When interstitial C at the (10 -9 -1 7)/(5 -11 6 7) asymmetric grain boundary (22°) of hcp Ru (position 96 in the MLIP stability order of 101 sites (most stable = 1), coverage of 0.84 solute atoms per nm²) is calculated with r²SCAN (remark: not checked against measurements), the segregation energy relative to the most stable bulk Ru site (negative = bound) is 0.46 eV.